Computed values

bare copper(100), reaction MoCl5 → MoCl4* + Cl* at a full inhibitor layer of butanethiol (bound by BuSH → C4H9S* + ½ H2; 5.9 per nm²), less one molecule per cell,, surface cell area 1.01 nm²; r²SCAN+rVV10 (remark: an inhibitor lifts off the surface, over an unknown barrier; includes a rearrangement of the surface; the inhibitors move aside, over an unknown barrier; the reference layer relaxed to a lower form); reacting Mo-Cl distance at the transition state: 4.03 angstrom; reacting Mo-Cu distance at the transition state: 4.42 angstrom; reacting Cl-Cu distance at the transition state: 2.97 angstrom
bare TiN(100), reaction MoO2Cl2 → MoO2Cl* + Cl* at a full inhibitor layer of iodoethane (bound by EtI → C2H5* + I*; 1.7 per nm²), 1.78 nm² cell; r²SCAN+rVV10; reacting Mo-Cl distance at the transition state: 3.77 angstrom; reacting Cl-Ti distance at the transition state: 2.67 angstrom